Computed values

formula; symmetry; system; functional; a-axis lattice constant [Å]; lattice parameter c [Å]; volumetric mass density [g cm⁻³]; average nearest-neighbor distance [Å]; minimum first-shell coordination distance d_min of C [Å]; longest C–neighbour distance in the first coordination sphere [Å]
CrPC; R-3m, no. 166; at 1 GPa; rev-vdW-DF2; 2.629; 32.32; 4.892; 2.059; 1.579; 1.579